Computed values

ZrTa₂WC₄ (R3m, #160); optB88-vdW; density of states within about 0.2 eV of the Fermi energy 0.324 states/eV per atom